DFT results

Within HSE03, a sheet of Ga6Te3Se2S (remark: doubtful: it includes the strain energy of another functional's geometry) is found to have an E_mix (reference: Ga2TeSe and Ga2TeS sheets of the same type) of -1.792 meV/atom.